Computed values

Within LAK on r2SCAN geometries, an In atom (neighbours O at 2.03, 2.11, 2.21, 2.24 and 2.27 Å; nearest metal Ga at 2.91 Å; 4.86 Å from the defect) at an O vacancy (charge +1; the missing O was bonded to 1 In, 1 Ga and 1 Zn; nearest metals In at 2.3 Å, Zn at 2.3 Å, Ga at 2.6 Å, Zn at 3.2 Å and Zn at 3.4 Å) in low-density a-InGaZnO4 (ρ = 5.53 g/cm³) (remark: not checked against measurements; a learned potential made the glass; it may ionize in a larger cell; the isotropic part lacks core polarization) is found to have an isotropic ¹¹⁵In hyperfine coupling of 74.0 MHz, a principal ¹¹⁵In hyperfine value (smallest in size) of 71.0 MHz, a principal ¹¹⁵In hyperfine value (middle in size) of 72.0 MHz and a principal ¹¹⁵In hyperfine value (largest in size) of 77.0 MHz.